First-principles data

r²SCAN molecular dynamics predicts that a knocked-on aluminum atom in AlF3 (α-AlF3 structure, bonded to 6 F, 176-atom cell at 0 K, kicked about 3° off [10-10], 40° from pointing at a bonded neighbour, on a line that passes 1.1 Å from the F atom 1.4 Å ahead, one trajectory after a recoil of 81 eV) has a time of maximum E_pot of 78.1 fs, a distance between the recoiling atom and its original site at the time of maximum PE of 6.61 Å, a d_min(Al–Al) reached in the cell of 2.15 Å, an Al–F distance of closest approach in the simulation cell of 1.13 Å and a d_min(F–F) reached in the cell of 1.61 Å.